Simulation summary

formula; space group; system; functional; E_f(H_i⁺) at the VBM (DD-RSH-CAM, relative to H₂ gas) [eV]
ordered In₁.₅Ga₀.₅O₃; Ia-3; H in an interstitial position; the study of a defect in DD-RSH-CAM (in r2SCAN's lattice); -2.88